Formula  Space group  System  Theory  Net moment [μB per atom]
Ti3CN  No. 160  -  PBE  0.08
CsVBr3  No. 194  cell parameters taken from CsCdBr3  LDA  0.60
FeAg  No. 123  -  PW91  1.41
A15 V3Ge  -  cell parameters taken from V3Si  LAK  0.15